Calculated properties

Q: What does DFT-PBEsol give for a neutral Co vacancy (8-fold site) in MnCo4Ga3 [R-3m] (32-atom cell, from the pure elements)?
A: The E_f is 0.81 eV.

Task: estimate the DFT-r2SCAN result for a neutral Ag-on-Mg antisite (next to 6 Ag and 2 Mg) in Mg4Ag3 [R-3] (28-atom cell, Ag-rich).
Answer: E_f -0.16 eV

Task: estimate the SevenNet-l3i5 (machine-learned potential) result for a neutral O vacancy in Ag2PO4 [I4/mmm] (28-atom cell, from the pure elements).
Answer: E_f 1.79 eV

Task: estimate the DFT-r2SCAN result for a neutral bismuth antisite on the magnesium site (BiMg) in Bi1 Mg2 O4 [I4₁/amd] (28-atom cell, from the pure elements) (remark: doubtful).
Answer: E_f 4.38 eV

Q: What does DFT-r2SCAN give for a neutral palladium vacancy (VPd) (next to 2 Ca, 2 Nb and 8 Pd) in Ca1 Nb1 Pd6 [P4/mmm] (32-atom cell, from the pure elements)?
A: The E_f is 1.87 eV.

Q: What does DFT-PBEsol give for a neutral fluorine vacancy (VF) in Cs2 F6 Hg1 [Fm3̄m] (36-atom cell, from the pure elements)?
A: The E_f is 0.58 eV.

Task: estimate the DFT-PBEsol result for a neutral aluminum vacancy (VAl) (14-fold site) in Al8 Fe4 Sc1 [I4/mmm] (26-atom cell, from the pure elements).
Answer: E_f 2.55 eV

Task: estimate the SevenNet-l3i5 (machine-learned potential) result for a neutral Pd interstitial in Ti2PdN [P63/mmc] (32-atom cell, from the pure elements).
Answer: E_f 4.42 eV

Q: What does SOGGA give for a neutral gold antisite on the aluminum site (AuAl) in Al1 Au2 Mn1 [P6₃/mmc] (32-atom cell, from the pure elements) (remark: doubtful: it includes the strain energy of another functional's geometry)?
A: The E_f is 1.13 eV.

Task: estimate the PET-OMat-S (machine-learned potential) result for a neutral cobalt vacancy (VCo) in Co1 H6 Rb3 [Fm3̄m] (40-atom cell, from the pure elements).
Answer: E_f 2.79 eV

Q: What does DFT-PBEsol give for a neutral Mg vacancy in MgScPdNi [F-43m] (32-atom cell, from the pure elements)?
A: The E_f is 2.39 eV.

Q: What does PET-OMat-S (machine-learned potential) give for a neutral aluminum vacancy (VAl) (next to 9 Al and 3 Ti) in Al3 Ti1 [R3̄m] (36-atom cell, Ti-rich)?
A: The E_f is 1.54 eV.

Task: estimate the DFT-HSE06 result for neutral interstitial arsenic (Asᵢ) in As1 Sc2 Te1 [P6₃/mmc] (32-atom cell, from the pure elements) (remark: doubtful: it includes the strain energy of another functional's geometry).
Answer: E_f 3.67 eV

Q: What does r²SCAN+SOC give for a neutral hydrogen interstitial defect (Hᵢ) in Cu1 Ga3 La2 Zn4 [P4̄m2] (30-atom cell, from the pure elements) (remark: doubtful: it includes the strain energy of another functional's geometry)?
A: The E_f is -0.47 eV.

Task: estimate the DFT-r2SCAN result for a neutral gallium antisite on the indium site (GaIn) (site 1 of 3) in Ga1 In3 N6 Sc2 [P3m1] (36-atom cell, from the pure elements).
Answer: E_f -0.18 eV

Q: What does DFT-PBEsol give for a neutral silicon vacancy (VSi) in Pd1 Si2 Y3 Zn3 [P31m] (27-atom cell, from the pure elements)?
A: The E_f is 2.38 eV.